Calculated properties

The (001) surface plane of bcc Fe (film thickness 9.9 Å) was studied in r2SCAN+rVV10, where its total magnetic moment per atom equals 2.77 μ_B/atom.

A sheet of SnGe3SSe3 [R3m] (1 layer) was studied in rev-vdW-DF2 (remark: doubtful), where its vacuum work function equals 5.34 eV.

Within r2SCAN, ThHf3Pd12 [P-3m1] is found to have a DOS near EF (about ±0.4 eV) of 0.170 states/eV per atom and a mixing energy relative to ThPd3 and HfPd3 in the P63/mmc structure of 22.30 meV atom⁻¹.

The (11-20) surface plane of Al3BAs4 [R3m] (film thickness 3.8 Å) was studied in LDA, where its ionization potential equals 5.61 eV.

TlGaSSe [P-6m2] was studied in RPBE, where its calculated energy gap between occupied and unoccupied states equals 0.000 eV.

Sb substituting for S (next to 2 Mo and 1 Re) in MoReS2Te2 [Imm2] (25% Sb) was studied in rSCAN, where its DOS near EF (about ±0.4 eV) equals 0.492 states/eV per atom.

Within PBE, a neutral Ba vacancy in tetragonal BaTiO3 [P4mm] (30-atom cell) is found to have an average outward displacement of the defect's nearest neighbors of 0.045 Å and a maximum displacement of a host atom from its unrelaxed position of 0.106 Å.

Within HSE06@PBE, a two-dimensional crystal of ordered In0.5Ga0.5Se [P3m1] (2-layer slab) is found to have a calculated minimum direct energy gap of 1.716 eV.

Within PBE, Al substituting for Cd in defect chalcopyrite CdGa2Se4 [I-4] (1 in 5) is found to have a cell length a of 5.838 Å, a c of 11.10 Å, a ⟨dNN⟩ (dopant site, 4-fold coordination) of 2.459 Å and a ΔV_atom/V_atom of 0.073 %.

Within PBEsol, Pb replacing Cu (Pb(Cu)) in sulvanite Cu3NbS4 [P-43m] (1-in-12 replacement) is found to have a cell length a of 5.485 Å, a ⟨dNN⟩ (dopant site, 4-fold coordination) of 2.927 Å and a ΔV_atom/V_atom of 3.243 %.

Within r2SCAN, Ga replacing Li (Ga(Li)) in Li3NbS4 [P-43m] (doped with 16.7% gallium) is found to have a ⟨dNN⟩ (dopant site, 4-fold coordination) of 2.710 Å and a ΔV_atom/V_atom of 6.278 %.

When GaSe (phase not stated) is measured, the electron affinity is 3.35 eV. A two-dimensional crystal of epsilon-GaSe (1L nanosheet) was studied in PBEsol+D3(BJ), where its electron affinity (EA) equals 3.97 eV.